DFT-r2SCAN gives BiBO3 (bismuth orthoborate) (space group P21/c) an incompressibility of 62 GPa.
DFT-r2SCAN predicts that Sn11AgO24 (space group P2/m) has an incompressibility of 197 GPa.
r²SCAN+rVV10 predicts that Ac2PbI2 (space group P-3m1) has an incompressibility of 21 GPa.
DFT-r2SCAN gives In3TeS3 (space group I-43m) an incompressibility of 53 GPa.
r²SCAN+D4 gives HoSbTe3 (space group R-3m) an incompressibility of 26 GPa.
DFT-r2SCAN gives Ge5Si11 (space group P1) an incompressibility of 89 GPa.
DFT-r2SCAN predicts that Cr4Al3GaMg4S16 (space group P2/m) has an incompressibility of 87 GPa.
DFT-r2SCAN gives VTa5C6 (space group C2/m) an incompressibility of 316 GPa.
r²SCAN+U predicts that MoZr2O6 (space group P-1) has an incompressibility of 229 GPa.
r²SCAN+rVV10 gives IrTe2 (space group C2/m) an incompressibility of 101 GPa. In the lab, IrTe2 (P-3m1) shows a bulk modulus of 126 GPa.
DFT-r2SCAN predicts that Ca4Bi6O13 (space group Amm2) has an incompressibility of 64 GPa.
r²SCAN+rVV10 predicts that Nb5Se4 (space group I4/m) has an incompressibility of 128 GPa.
r²SCAN+rVV10 gives SrO2 (strontium dioxide) (space group C2/c) an incompressibility of 53 GPa.
DFT-r2SCAN gives Ti5Rh (space group P4/mmm) an incompressibility of 130 GPa.
DFT-r2SCAN gives Al9Cu4Sc11 (space group Cmmm) an incompressibility of 88 GPa.
DFT-r2SCAN gives alpha-trisilicon tetranitride an incompressibility of 240 GPa. In the lab, Si3N4 (P31c) shows a bulk modulus of 248 GPa (α, polycrystal).